First-principles data

Calculations on Fe4SeTe3 (P-6m2) with DFT (PBEsol) yield a ΔE_f of -0.02 eV/atom.

With HSE06 hybrid DFT, we obtain for a sheet of HfSe2 a calculated minimum direct band gap of 2.237 eV.

Calculations on SnSiGeO6 (P1, triclinic) (biaxially strained by -4.5% in the (001) plane) with r2SCAN meta-GGA yield a conduction-band effective mass of 0.46 mₑ.

Calculations on Ba2SrZr3O9 (P-3m1) with HSE06@PBE yield a calculated band gap of 5.03 eV.